Calculated properties

compound  space group  case  functional  remark  result
NiPtCo<sub>2</sub>Fe<sub>2</sub>(10-10) surface  P-3m1  3.5 Å slab  PBEsol+SOC  -  surface energy 2.4 J/m2
Zr<sub>2</sub>Hf<sub>2</sub>S<sub>7</sub>Se  Cm  -  HSE06+D3(BJ)  doubtful: it includes the strain energy of another functional's geometry  E<sub>f</sub> -1.8 eV/atom
Sn<sub>3</sub>AgAu<sub>3</sub>(0001) surface  R-3  11.5 Å slab  r2SCAN+SOC  doubtful  N(E) within ~0.2 eV of E<sub>F</sub> 0.346 states/eV per atom
BaCaCdPAs  Cmc21  -  MS0  -  E<sub>f</sub> -1.0 eV/atom
BiRuAs  P2<sub>1</sub>/c  -  r2SCAN  -  N(E) within ~0.4 eV of E<sub>F</sub> 0.619 states/eV per atom
La<sub>3</sub>As<sub>2</sub>S(10-10) surface  P-3m1  11.1 Å slab  HSE06  -  calculated E<sub>g</sub> 0.0 eV
Au<sub>12</sub>Pd<sub>3</sub>V  P4/mmm  neutral palladium-on-gold antisite defect (Pd<sub>Au</sub>) (site 2 of 5), 32-atom supercell, referenced to the pure elements  r2SCAN+D3(BJ)  doubtful: it includes the strain energy of another functional's geometry  formation energy E<sub>f</sub> -0.1 eV
Ca<sub>2</sub>SrNSb  P4/mmm  -  r2SCAN  -  Hill shear modulus 48.59 GPa; VRH Young's modulus 113.9 GPa; single-crystal elastic constant C11 122.9 GPa; single-crystal elastic constant C12 34.04 GPa; single-crystal elastic constant C13 20.46 GPa; single-crystal elastic constant C33 124.9 GPa
Pd<sub>2</sub>Ca<sub>2</sub>TeSeO<sub>12</sub>  C2  -  HSE06  -  E<sub>f</sub> -1.3 eV/atom
zinc tungstate(001) surface  P2<sub>1</sub>/c  7.7 Å slab  SevenNet-0 (machine-learned potential)  -  surface energy 0.9 J/m2
Zn8N4HF3  C222  -  PET-MAD-S 1.6 (machine-learned potential)  -  Γ-point frequency of the computational cell's topmost phonon branch 846.4 1/cm
FeCo2Al3  P4/mmm  (110) surface, 8.0 Å film  r2SCAN  doubtful  surface energy 2.1 J/m2
Ni<sub>2</sub>PtTi<sub>2</sub>  -  (100) film, ≈10-Å-thick layer with the outermost Ni substituted by Co, indices in the ordered crystal's lattice basis  HSE06  -  N(E) within ~0.2 eV of E<sub>F</sub> 0.630 states/eV per atom
Ni<sub>2</sub>Sr<sub>2</sub>As<sub>2</sub>N  C2/m  -  rev-vdW-DF2  -  N(E) within ~0.4 eV of E<sub>F</sub> 0.623 states/eV per atom
Sr4MoO6  R-3c  K substituting for Sr (6-fold site), 1 in 16  r2SCAN  -  N(E) within ~0.4 eV of E<sub>F</sub> 0.241 states/eV per atom; spin polarisation near the Fermi level 96.79 %; net spin magnetization integrated over the cell 7 μB; max. atomic spin moment m<sub>s</sub> 1.426 μB
SrAg2Si2  I4/mmm  La substituting for Sr, 1 in 5  r2SCAN  -  N(E) within ~0.4 eV of E<sub>F</sub> 0.292 states/eV per atom